## K2Ba3Cu2Sb2S10 (space group C2/m)
r²SCAN+rVV10 results
principal EFG component V_zz at the K site: 1.16 ×10²¹ V/m²
potassium electric field gradient (EFG) asymmetry parameter: 0.84
absolute value of eQV_zz/h at the potassium nucleus: 1.69 MHz
K NQR frequency ν_NQR (highest line): 0.938 MHz
principal EFG component V_zz at the Cu site: -2.45 ×10²¹ V/m²
copper electric field gradient (EFG) asymmetry parameter: 0.72

## triclinic KGdMo₂O₈ (space group P1̄)
r2SCAN results
principal EFG component V_zz at the K site: 1.38 ×10²¹ V/m²
potassium electric field gradient (EFG) asymmetry parameter: 0.38
absolute value of eQV_zz/h at the potassium nucleus: 2.01 MHz
K NQR frequency ν_NQR (highest line): 1.03 MHz
principal EFG component V_zz at the Gd site: -5.53 ×10²¹ V/m²
gadolinium electric field gradient (EFG) asymmetry parameter: 0.62